Computed values

## ordered Ge₁.₅Si₁.₅N₄ [C2], (010) in-plane biaxial strain of +2%
GGA-PBE results
mean electron mass: 0.32 electron masses

## HAlO₂, sheet, uniaxial strain of +2.4% in the sheet plane, transverse to the shortest primitive vector, no Poisson relaxation
revPBE results
mean electron mass: 0.54 electron masses

## ordered InSe₀.₂₅S₀.₇₅ [P3̄m1], (0001) in-plane biaxial strain of +1%
r²SCAN+D3(BJ) results
mean electron mass: 0.15 electron masses

## ordered Ge₀.₂₅Si₀.₇₅O₂ [C2], under uniaxial strain of -0.5% in the [010] direction
optB88-vdW results
mean electron mass: 0.57 electron masses

## Y2Sc2AlInN6 [P2/m]
GGA-PBEsol results
mean electron mass: 0.36 electron masses

## cubic BaZrO₃ [Pm3̄m]
LAK results
mean electron mass: 0.54 electron masses

## RbNa5S6 [Amm2], +1.5% biaxial strain in the (010) plane
WC results
mean electron mass: 0.38 electron masses

## ordered Cd₀.₇₅Zn₀.₂₅Se [P2₁], +1.5% [001] uniaxial strain, lateral dimensions fixed
GGA-PBEsol results
mean electron mass: 0.06 electron masses